Simulation summary

Crystal; System; Method; Remark; Energy change on adsorption of the intact molecule (negative if bound) [eV]
methylated a-SiO₂ (SiOCH model) with 2.8 Si-CH₃ and 1.4 OH per nm²; SiH3(NSi2H6) adsorbed, 1.45 nm² of surface per supercell; HSE06-D3(BJ)//r2SCAN+rVV10; "not checked against measurements; one patch of a glass that a learned potential made; the slab may have a lower form"; -0.73